First-principles data

perovskite CaTiO3 with 2 Al for Ti and 1 O vacancy in 8 formula units, lowest arrangement found, stress-free, space group P1, pseudocubic axes a ≤ b ≤ c
functional: r2SCAN+rVV10
remark: this method missed its lab check; the cell is polar, so this may be a frozen ferroelectric's response
relative contribution of the soft mode to the lattice dielectric constant along a: 0.12

Ruddlesden-Popper phase Ba3Zr2O7, I4/mmm film, (001) orientation, biaxial strain of 0%, a ≤ b along the ideal Ruddlesden-Popper axes
functional: r2SCAN+rVV10
remark: this method missed its lab check; functionals give different space groups; r2SCAN+rVV10 missed a lab check of how strain shifts anatase's soft mode
relative contribution of the soft mode to the lattice dielectric constant along a: 0.60
soft-mode fraction of the ionic dielectric tensor component ε_ion,bb: 0.60